Simulation summary

r2SCAN molecular dynamics predicts that the recoil ejection of F from the surface of initially bare amorphous InGaZnO4 surface modified by 1.7 added HF per nm² (F atom 0.36 Å below the topmost atom, with 1 F-Ga bond to the surface, recoil along the outward surface normal, 1.16 nm² cell, 0 K) (remark: not checked against measurements; a learned potential made the glass) has an outward kinetic energy of the emitted fluorine atom far from the surface, estimated for a recoil of 6.48 eV of 0.18 eV and an outward kinetic energy of the emitted fluorine atom far from the surface, estimated for a recoil of 8.2 eV of 2.13 eV.

r2SCAN molecular dynamics predicts that the recoil ejection of F from the surface of F-modified Al(110) (1.1 F nm⁻² added to the bare surface) (topmost F, bonded to 1 surface Al atom, initial velocity along the outward normal, 0.90 nm² supercell, T = 0 K) (remark: not checked against measurements) has an outward kinetic energy of the emitted fluorine atom far from the surface, estimated for a recoil of 8.008 eV of 1.88 eV.